When a 2D sheet of ordered WS1.5Se0.5 (on the lattice of Re2S3Se) is calculated with HSE06 (remark: doubtful), the electron affinity (EA) is 3.71 eV.